| Formula | Space group | Case | Functional | Remark | Result |
|---|---|---|---|---|---|
| CaHfSiO₅ | C2/c | Bi-for-Si substitution (Bi_Si), 1 out of 4 | MGGAC | - | computed widest DOS gap near the Fermi level EF 2.621 eV; computed energy gap between occupied and unoccupied states 0.711 eV |
| barium monosilicide | Pnma | - | DFT-r2SCAN | - | electronic density of states near the Fermi level (within about 0.4 eV) 0.351 states/eV per atom |
| AuAg (001) | Imma | film 10.1 angstroms in thickness | MS-B86bl | doubtful: it includes the strain energy of another functional's geometry | surface formation energy 0.95 J/m² |
| La₄PtSeS₂ | P2/m | neutral La vacancy defect (Vac_La) (next to 1 Pt, 3 S and 2 Se), 32-atom supercell, elemental reference states | MACE-MPA-0 (machine-learned potential) | - | E_f 2.55 eV |
| BaSrLa₂F₁₀ | I4/mmm | - | DFT-r2SCAN | - | ΔHf -4.36 eV per atom |
| BaSrZnAl | R3m | K substituting for Sr, 1 in 7 | HISS | - | electronic density of states near the Fermi level (within about 0.4 eV) 0.749 states/eV per atom |
| TiW | Pmmn | neutral W vacancy (next to 8 Ti and 6 W), 32-atom cell | DFT-r2SCAN | - | mean radial displacement of the defect's first coordination shell (positive outward) -0.017 Å; max. displacement of host atoms 0.220 Å |
| GdFe₂B₂ (100) | I4/mmm | film 5.4 angstroms in thickness | DFT-r2SCAN | - | surface formation energy 2.40 J/m² |